Computed values

Calculations on cubic dicalcium germanide (Fm-3m) with PBEsol yield a density of 2.815 g/cm³, a mean distance to the nearest neighbour of 3.082 Å, a lattice constant a of 7.117 Å and a mean distance from the Ca site to its 4 nearest neighbours of 3.082 Å. Calculations on tetragonal MoCo₂Al (P4/mmm) with PBEsol yield a density of 8.436 g/cm³, a mean distance to the nearest neighbour of 2.473 Å, a lattice constant a of 2.689 Å, a lattice constant c of 6.554 Å and a mean distance from the Mo site to its 12 nearest neighbours of 2.622 Å. With r2SCAN, we obtain for cubic CaSnF₆ (Fm-3m) a density of 3.008 g/cm³, a mean distance to the nearest neighbour of 2.009 Å, a lattice constant a of 8.445 Å and a mean distance from the Sn site to its 6 nearest neighbours of 1.974 Å. Calculations on cubic SnAu₅ (F-43m) with r2SCAN yield a density of 15.47 g/cm³, a mean distance to the nearest neighbour of 2.910 Å, a lattice constant a of 7.796 Å and a mean distance from the Sn site to its 16 nearest neighbours of 3.268 Å. When SnAu5 (ζ', hcp, R32) is measured, the density is 17.08 g/cm³. With rev-vdW-DF2, we obtain for rhombohedral ordered AlSe₀.₅S₀.₅ (R3m) a density of 2.931 g/cm³, a mean distance to the nearest neighbour of 2.395 Å, a lattice constant a of 3.666 Å, a lattice constant c of 24.10 Å and a mean distance from the Al site to its 4 nearest neighbours of 2.442 Å. With PBEsol, we obtain for tetragonal TaTiC₂ (P-4m2) a density of 7.886 g/cm³, a mean distance to the nearest neighbour of 2.050 Å, a lattice constant a of 3.355 Å, a lattice constant c of 4.729 Å and a mean distance from the Ti site to its 4 nearest neighbours of 2.048 Å. Calculations on cubic KLi₂Sb (Fm-3m) with r2SCAN yield a density of 3.114 g/cm³, a mean distance to the nearest neighbour of 3.116 Å, a lattice constant a of 7.196 Å and a mean distance from the K site to its 8 nearest neighbours of 3.116 Å. Calculations on cubic LiCu₂Al (Fm-3m) with PBEsol yield a density of 5.426 g/cm³, a mean distance to the nearest neighbour of 2.520 Å, a lattice constant a of 5.820 Å and a mean distance from the Al site to its 8 nearest neighbours of 2.520 Å. Calculations on cubic Sn₂Ge (Fm-3m) with PBEsol yield a density of 6.372 g/cm³, a mean distance to the nearest neighbour of 2.972 Å, a lattice constant a of 6.863 Å and a mean distance from the Sn site to its 4 nearest neighbours of 2.972 Å. Calculations on Cr3Si-type V₃Pt with PBEsol yield a density of 10.75 g/cm³, a mean distance to the nearest neighbour of 2.447 Å, a lattice constant a of 4.754 Å and a mean distance from the Pt site to its 12 nearest neighbours of 2.658 Å. As measured, it has a = 4.808 Å (cubic). Calculations on hexagonal ordered Ta₀.₅Nb₀.₅N (P-6m2) with PBEsol yield a density of 11.77 g/cm³, a mean distance to the nearest neighbour of 2.214 Å, a lattice constant a of 2.929 Å, a lattice constant c of 5.731 Å and a mean distance from the N site to its 6 nearest neighbours of 2.216 Å. With PBEsol, we obtain for tetragonal lanthanum nickel borocarbide (I4/mmm) a density of 7.053 g/cm³, a mean distance to the nearest neighbour of 1.886 Å, a lattice constant a of 3.744 Å, a lattice constant c of 9.742 Å and a mean distance from the La site to its 4 nearest neighbours of 2.647 Å. In the lab, LaNi2B2C (I4/mmm) shows a = 3.801 Å (298 K). Calculations on tetragonal ordered In₀.₂₅Sc₀.₂₅Al₀.₅N (I-4) with PBEsol yield a density of 4.494 g/cm³, a mean distance to the nearest neighbour of 1.958 Å, a lattice constant a of 4.687 Å, a lattice constant c of 9.074 Å and a mean distance from the Sc site to its 4 nearest neighbours of 2.090 Å. Calculations on double hexagonal close-packed lanthanum with PBEsol yield a density of 6.805 g/cm³, a mean distance to the nearest neighbour of 3.616 Å, a lattice constant a of 3.649 Å, a lattice constant c of 11.76 Å and a mean distance from the La site to its 12 nearest neighbours of 3.633 Å. Measurements on it find a density of 6.19 g/cm³ (α, hexagonal, 293 K) and a = 3.77, c = 12.159 Å (hexagonal). With PBEsol, we obtain for elpasolite Cs₂NaScF₆ a density of 4.377 g/cm³, a mean distance to the nearest neighbour of 2.280 Å, a lattice constant a of 8.791 Å and a mean distance from the Sc site to its 6 nearest neighbours of 2.029 Å. When it is measured, a = 8.853 Å (cubic, perovskite-related). Calculations on tetragonal TiRhCuAl (P4mm) with PBEsol yield a density of 7.343 g/cm³, a mean distance to the nearest neighbour of 2.574 Å, a lattice constant a of 2.911 Å, a lattice constant c of 6.441 Å and a mean distance from the Cu site to its 8 nearest neighbours of 2.617 Å. Calculations on B1 beryllium oxide with PBEsol yield a density of 3.523 g/cm³, a mean distance to the nearest neighbour of 1.806 Å, a lattice constant a of 3.613 Å and a shortest distance from Be to another atom of 1.806 Å. In experiments on BeO (alpha, hexagonal, P63mc), the density is 3 g/cm³. With PBEsol, we obtain for trigonal IrCuAl (P3m1) a density of 11.69 g/cm³, a mean distance to the nearest neighbour of 2.539 Å, a lattice constant a of 2.758 Å, a lattice constant c of 6.097 Å and a mean distance from the Ir site to its 12 nearest neighbours of 2.682 Å. With r2SCAN, we obtain for CsCl-type LaAg a density of 7.375 g/cm³, a mean distance to the nearest neighbour of 3.305 Å, a lattice constant a of 3.816 Å and a mean distance from the Ag site to its 8 nearest neighbours of 3.305 Å. Experimentally, it has a = 3.79 Å (CsCl type). Calculations on cubic NbW₃ (Pm-3m) with PBEsol yield a density of 16.24 g/cm³, a mean distance to the nearest neighbour of 2.856 Å, a lattice constant a of 4.039 Å and a mean distance from the W site to its 12 nearest neighbours of 2.856 Å. Calculations on B1 lanthanum monosulfide (-0.8% (001) biaxial strain) with PBEsol yield a density of 5.887 g/cm³, a mean distance to the nearest neighbour of 2.880 Å, a shortest distance from S to its first shell of neighbours of 2.880 Å, a longest distance from S to its first shell of neighbours of 2.908 Å and a strain normal to the (001) plane of 0.163 %. As measured, unstrained LaS (Fm-3m) has a density of 5.75 g/cm³ (293 K). With PBEsol, we obtain for rock-salt scandium monoselenide (Fm-3m) a density of 5.225 g/cm³, a mean distance to the nearest neighbour of 2.700 Å, a lattice constant a of 5.401 Å and a mean distance from the Sc site to its 6 nearest neighbours of 2.700 Å. Experimentally, it has a = 5.398 Å (NaCl type, 298 K). Calculations on antifluorite potassium telluride (+1% uniaxial deformation along [001]) with r2SCAN yield a density of 2.482 g/cm³, a mean distance to the nearest neighbour of 3.550 Å, a shortest distance from K to its first shell of neighbours of 3.550 Å, a longest distance from K to its first shell of neighbours of 3.550 Å and a mean transverse strain of -0.284 %. As measured, unstrained K2Te (fluorite, Fm-3m) has a density of 2.52 g/cm³ (pycnometric). Calculations on cubic AuGa₂ (Fm-3m) (+3% uniaxial deformation along [001]) with PBEsol yield a density of 9.868 g/cm³, a mean distance to the nearest neighbour of 2.640 Å, a shortest distance from Ga to its first shell of neighbours of 2.640 Å, a longest distance from Ga to its first shell of neighbours of 2.640 Å and a mean transverse strain of -1.233 %. Calculations on bcc potassium with PBEsol yield a density of 0.917 g/cm³. Experimentally, it has a density of 862 kg/m³ (cubic, 298 K). Calculations on tetragonal KCdBi (P4/nmm) with PBEsol yield a density of 6.054 g/cm³, a mean distance to the nearest neighbour of 3.213 Å, a lattice constant a of 4.875 Å, a lattice constant c of 8.322 Å and a mean distance from the Bi site to its 4 nearest neighbours of 3.027 Å. Calculations on tetragonal lanthanum disilicide (I4/mmm) with PBEsol yield a density of 4.409 g/cm³, a mean distance to the nearest neighbour of 2.472 Å, a lattice constant a of 4.250 Å, a lattice constant c of 8.135 Å and a mean distance from the Si site to its first shell of neighbours of 2.232 Å. Experimentally, LaSi2 (ThSi2 type, I41/amd) has a density of 4.95 g/cm³ (X-ray density). With PBEsol, we obtain for zinc-blende gallium arsenide (F-43m) (-2.4% uniaxial deformation along [110]) a density of 5.362 g/cm³, a mean distance to the nearest neighbour of 2.434 Å, a shortest distance from As to its first shell of neighbours of 2.434 Å, a longest distance from As to its first shell of neighbours of 2.450 Å and a mean transverse strain of 0.517 %. In experiments on unstrained GaAs (cubic, F-43m), the density is 5307 kg/m³, or 5.307 g/cm³ (single crystal). With PBEsol, we obtain for trigonal Nb₂TiC₃ (P-3m1) a density of 7.004 g/cm³, a mean distance to the nearest neighbour of 2.194 Å, a lattice constant a of 3.115 Å, a lattice constant c of 7.609 Å and a mean distance from the Nb site to its 6 nearest neighbours of 2.213 Å. With PBEsol, we obtain for tetragonal ordered Ba₀.₅Sr₀.₅O (P4/mmm) a density of 5.637 g/cm³, a mean distance to the nearest neighbour of 2.663 Å, a mean distance from Sr to its 6 nearest neighbours of 2.665 Å and a mean distance from Ba to its 6 nearest neighbours of 2.665 Å. Calculations on B32 LiGa with PBEsol yield a density of 4.373 g/cm³. With PBEsol, we obtain for Sr4Te3O (Pm-3m) a density of 4.766 g/cm³, a mean distance to the nearest neighbour of 3.196 Å, a lattice constant a of 6.391 Å, a mean distance from O to its 6 nearest neighbours of 3.196 Å and a mean distance from Te to its 6 nearest neighbours of 3.196 Å.